Computed values

Zr6Pd7Al16 (Fm-3m), (331)-oriented surface by PBEsol => surface energy per unit area 1.9 J/m2
Fe2MnGe (Fm-3m) by r2SCAN => enthalpy of formation 0.0 eV per atom
TaNiAs (Pnma) by r2SCAN => bulk modulus K 208 GPa
Sc7Ag2Te2 (Imm2) by r²SCAN+rVV10 => net magnetization 0.2 μ_B/atom
HgMoO4 (C2/c) by r2SCAN => enthalpy of formation -1.6 eV per atom
MnFe6Co (R-3m), double counting: fixed, kelvin: 600 by r²SCAN+DMFT at 600 K with a fixed double counting => smaller of the magnetic-ion shares of the valence and conduction band edge states in DMFT, taken as 0 when no gap exists or a wide band sets it 0.00 %
Gd3CuO6 (Cmc21), (221) surface by r²SCAN+U (remark: may be polar) => surface energy per unit area 0.9 J/m2
Ti2TaSi2 (P4/mbm), (001)-oriented surface by r2SCAN (remark: on the Ti side of (001), with the saddle 0.91 eV below the gas) => activation barrier E_a for dissociative adsorption of H2O(g) calculated with the r2SCAN functional 0.00 eV
PaSc3Ru3 (I4mm), (001) surface by RPBE => E_ads of CO (RPBE) -2.90 eV
Zr3Ru4In (Im-3m) by r2SCAN => elastic shear modulus 92 GPa, modulus of elasticity 238 GPa
Rb24La7GaSb16O48 (P-3m1) by HSE06 => computed energy gap 3.8 eV
CaNi4Ga2 (I4/mcm) by r2SCAN => average volume per atom 14 A^3/atom
ZrCuSi (Pnma) by r2SCAN => elastic shear modulus 92 GPa, modulus of elasticity 231 GPa
Ca7MgZr12O32 (Cm) by r2SCAN => enthalpy of formation -3.5 eV per atom
Nb3B2 (P4/mbm), aluminum interstitial defect by r2SCAN (remark: with one B atom pushed out of its site, with the framework broken) => binding energy E_b of one inserted Al atom -4.34 eV
LiHf4N5 (Immm) by r2SCAN => computed energy gap 0.0 eV